First-principles data

At the r2SCAN+rVV10 level, a stack of 3 MoS$_2$ monolayers arranged AbA, BcB, CaC from bottom to top (stacking written from the bottom layer up, anion sites capitalized) (remark: not checked against measurements) shows a VBM at Γ relative to the vacuum level above of -5.638 eV, a contribution of layer 1 from the bottom to the valence band maximum of 16 %, a contribution of layer 2 from the bottom to the valence band maximum of 57 %, a contribution of layer 3 from the bottom to the valence band maximum of 27 %, an energy of the conduction band bottom at K with the top-side vacuum level set to zero of -4.493 eV and a fraction of the CBM state localized on layer 1 from the bottom of 100 %.
According to transition-state theory on r2SCAN+rVV10, the reaction SiMe3Cl → SiC3H9* + Cl* (SiMe3Cl = chlorotrimethylsilane) on clean W(110) (10 Pa gas pressure, 1.13 nm² cell) (remark: this method missed its lab check on sticking probabilities; with estimated vibrations) has a log10(r$_{net}$ / s⁻¹) per site at 150 °C, competing reactions neglected of 3.3, a log10(r$_{net}$ / s⁻¹) per site at 250 °C, competing reactions neglected of 2.7, a log10(r$_{net}$ / s⁻¹) per site at 350 °C, competing reactions neglected of 2.3 and a log10(r$_{net}$ / s⁻¹) per site at 450 °C, competing reactions neglected of 2.0.
According to rev-vdW-DF2, dissociation of adsorbed CH$_2$CHCCH into CH$_2$CHCC* and H* on Al-terminated Al$_3$Ta(110) has a length of the breaking C-H bond in the transition state of 1.80 Å, a modulus of the imaginary harmonic frequency of the transition structure on a rigid slab of 873 cm-1, a Q$_{ads}$^TS (Bader, net) of -3.29 e and a ΔZPE‡ (forward) of -0.16 eV.
At the harmonic transition-state theory on r2SCAN+rVV10//rev-vdW-DF2 level, the reaction SiN(CH3)2* + H* → HN(CH3)2* + Si* on Si-terminated TiSi(210) (axes b < c < a) (remark: the same calculation in rev-vdW-DF2 missed its lab check on barriers; the saddle is only one stage's, and another may be higher; DFT didn't follow the whole path) shows a log10 of the forward rate coefficient in s⁻¹ per surface site at 200 °C, for unit coverages of the reactants of 0.4, a log10 of the forward rate coefficient in s⁻¹ per surface site at 300 °C, for unit coverages of the reactants of 2.7, a log10 of the forward rate coefficient in s⁻¹ per surface site at 400 °C, for unit coverages of the reactants of 4.3 and a log10 of the backward rate constant in site⁻¹ s⁻¹ at 300 °C and unit coverages of 2.4.
At the rev-vdW-DF2 level, dissociation of adsorbed CH$_3$N(CH$_3$)CH$_2$C(CH$_3$)O into adsorbed CH$_3$N(CH$_3$)CH$_2$C(CH$_2$)O and an adsorbed H atom on Ni-terminated δ-Ni$_2$Si(100) (axes b < a < c) (remark: not checked against measurements) shows a reaction energy relative to isolated adsorbed species, without coadsorbate interactions of -0.14 eV.
According to r2SCAN+rVV10, hexafluorobutadiene adsorbed on bare Ge(100), with buckled dimers (p(2×2)) (non-dissociative adsorption, θ = 0.78 nm⁻²) has a net QTAIM charge of the adsorbate of -0.89 e and an adsorption-induced vacuum level shift of 0.52 eV.
At the r2SCAN level, the coherent (111) twin boundary in BAs (F$\bar{4}$3m, #216) (rotational twin, free-hole concentration 10×10²⁰ cm⁻³) shows a dilatation normal to the fault plane of 0.023 Å.
According to HSE06 on r2SCAN geometries, a Ga atom (bonded to 4 O; 3.71 Å from the defect) at an O vacancy (charge 0; the missing O was bonded to 1 In, 1 Ga and 2 Zn; nearest metals Ga at 1.7 Å, Zn at 1.9 Å, Zn at 2.0 Å, In at 2.9 Å and Ga at 3.2 Å) in amorphous indium gallium zinc oxide with an atomic ratio of In:Ga:Zn = 4:2:3 (remark: such values missed their lab check; a learned potential made the glass) has a ⁷¹Ga C_Q of -8.4 MHz.
According to PBE0-D3(BJ), gaseous InMe2(NHiPr) has a r(In-C) between the central atom and the ligand of 2.151 Å, a r(In-N) between the central atom and the ligand of 2.027 Å, an IAO atomic charge at the In center of 0.99 e and a QTAIM charge on the central In of 1.33 e.
At the r2SCAN molecular dynamics level, one impact of a neutral 15 eV Ar atom on rearranged a-Si$_3$N$_4$ slab with NH$_2$ and NH species (incident along the normal, on a line that passes 1.12 Å from N 4.2 Å below the top and 0.41 Å from Si 5.2 Å below the top, slab at 0 K) (remark: not checked against measurements; one trajectory, not a mean; a learned potential made the glass) shows an angle between the outgoing direction of the reflected Ar and the surface normal of 32 degrees and a lab-frame scattering angle of reflected Ar w.r.t. its incident direction of 148 degrees.
According to transition-state theory on optB88-vdW//r2SCAN+rVV10, the reaction O-H* + HfCp(NMe2)3 → O-Hf(C5H5)(NMe2)2* + HNMe2 (HfCp(NMe2)3 = (cyclopentadienyl)tris(dimethylamido)hafnium) at a full inhibitor layer of (dimethylamino)trimethylsilane (bound by SiMe3(NMe2) + H* → SiC3H9* + C2H7N; 2.8 per nm²) on a-SiO$_2$ with a surface OH coverage of 4.1 per nm² (10 Pa gas pressure, 1.45 nm² cell) (remark: not checked against measurements; from a constrained structure, not a true saddle; one patch of a glass that a learned potential made; the slab has a lower form; with estimated vibrations) has an Arrhenius activation energy of the reaction from the adsorbed state at 250 °C of 2.36 eV, a log10 of the forward rate constant from the adsorbed state (s⁻¹) at 250 °C of -12.5 and a log10 γ (γ = reaction probability per collision) at 250 °C of -23.7.
At the r2SCAN level, an O atom (bonded to 4 In; 2.56 Å from the defect) at an O vacancy (charge +2; the missing O was bonded to 4 In; nearest metals In at 2.3 Å, In at 2.5 Å, In at 2.5 Å, In at 2.6 Å and In at 3.1 Å) in amorphous form of In$_2$O$_3$ (remark: such values missed their lab check; a learned potential made the glass) shows a ¹⁷O quadrupolar coupling constant C_Q of 1.87 MHz and a quadrupolar asymmetry of 0.80.